otherwise bare Si(001)-(2×1) strained +1.5% in plane, reaction SiH2Cl* → SiHCl* + H* (decomposition of an adsorbed fragment; the group's H moves to a surface Si atom that is two bonds from its site) at the two atoms of one dimer (Si-SiH2Cl and Si-Cl), A = 2.44 nm² per surface cell by r2SCAN+rVV10 (remark: a bare dimer is flat rather than buckled in some state; a ligand bridges two atoms, which the equation doesn't show; a state may be no true minimum; its electronic state is in doubt; on this stretched face a flat dimer may be lower; the reference surface relaxed to a lower form) → bond distance of the new H-Si bond in the product state 1.49 Å